Calculated properties

- film of Ca3SiO(110) on Ag2SiS3(10-1): r2SCAN+rVV10 with HSE06 band edges valence band offset ΔE_v (positive if lower in Ag2SiS3) 2.90 eV, conduction band offset ΔE_c (positive if lower in Ag2SiS3) 0.95 eV